Calculated properties

HSE06-D3(BJ)//r2SCAN+rVV10 predicts that the etch step (*Ge)(*GeH)Ge(OH)2 + H2O(g) + NH3(g) → (*Ge)Ge(OH)3 + *GeH2 + NH3(g) (H2O breaking the Ge-Ge chain bond, with NH3 as the proton's relay; once the site has reacted with 1 H2O) on slab of Ge(110) whose top-layer atoms are each capped with one H (simulation cell of 1.36 nm²) (remark: not checked against measurements) has an E(slab with both reactants co-adsorbed) − E(slab) − ΣE(isolated molecules) of -0.93 eV, a ΔE_rxn with reactants and products at infinite separation of 0.58 eV, an E(adsorbed products) − E(separated reactants) of 0.37 eV and a desorption energy E_des of the volatile product of 0.21 eV.
RPBE//r2SCAN+rVV10 predicts that the etch step (*N)2SiF2 + HF(g) + NH3(g) → (*N)SiF3 + *NH + NH3(g) (HF breaking the Si-N back bond, with NH3 as the proton's relay; once the site has reacted with 1 HF) on amorphous Si3N4 with 4.3 NH2 and 4.3 NH per nm² (at the Si that starts bonded to F at 1.59, F at 1.61, N at 1.73 and N at 1.75 Å, whose 1.75 Å bond breaks, 1.16 nm² cell) (remark: not checked against measurements; a proton is already shared or passed in the adsorbed state; one patch of a glass that a learned potential made; one site of one small amorphous model; the surface is metastable, as it has a lower form) has an E(slab with both reactants co-adsorbed) − E(slab) − ΣE(isolated molecules) of -0.50 eV.
ωB97M-V//r2SCAN+rVV10 gives the etch step (*O)3Si(OH) + HF(g) + H2O(g) → (*O)3SiF + H2O(g) + H2O(g) (HF replacing OH, with H2O as the proton's relay) on α-cristobalite SiO₂(101) with 4.9 single Si-OH groups per nm² (surface area of 1.63 nm² per cell) (remark: not checked against measurements) an initial-state coadsorption energy E_coads for both molecules (negative values indicate binding) of -1.25 eV, a ΔE (separated reactants → separated products) of -0.22 eV, a ΔE_rxn (separated reactants → separated products, most favourable site found) of -0.32 eV, a reaction energy to the adsorbed products, referenced to the separated reactants, excluding desorption of -1.38 eV and a desorption energy (E_des) of both product molecules of 1.16 eV.
HSE06-D3(BJ)//r2SCAN+rVV10 gives the etch step *Zr + *OH + HF(g) + H2O(g) → *Zr-F + H2O(g) + H2O(g) (HF turning OH into H2O, with H2O as the proton's relay) on monoclinic ZrO₂(001) surface bearing 7.5 bridging OH groups per nm² (simulation cell of 1.07 nm²) (remark: not checked against measurements) an E(slab with both reactants co-adsorbed) − E(slab) − ΣE(isolated molecules) of -1.46 eV, a ΔE_rxn with reactants and products at infinite separation of 0.03 eV, a reaction energy ΔE at the most favourable site found (isolated reactants to isolated products) of -0.42 eV and an E(adsorbed products) − E(separated reactants) of -1.15 eV.
rev-vdW-DF2//r2SCAN+rVV10 gives the etch step (*C)Si(OH)3 + H2O(g) + H2O(g) → *CH + H2O(g) + Si(OH)4(g) (H2O breaking the last Si-C back bond, with a second H2O as the proton's relay; once the site has reacted with 2 H2O) on 4H-SiC(0001) slab whose top-layer Si atoms are each capped with a single H (simulation cell of 0.98 nm²) (remark: not checked against measurements; on the hexagonally stacked one of this polytype's two terraces) an E(slab with both reactants co-adsorbed) − E(slab) − ΣE(isolated molecules) of -1.09 eV.
HSE06-D3(BJ)//r2SCAN+rVV10 predicts that the etch step *GaCl2 + *N + HF(g) + HF(g) → *GaCl2-F + *N-H + HF(g), where F is shared with Ga and Ga (HF splitting its H-F bond over GaCl2 and N, with a second HF as the proton's relay) on GaN(0001), with three Cl for every four top Ga atoms (1.05 nm² cell) (remark: not checked against measurements; the polar slab has an unscreened field) has an initial-state coadsorption energy E_coads for both molecules (negative values indicate binding) of -0.89 eV.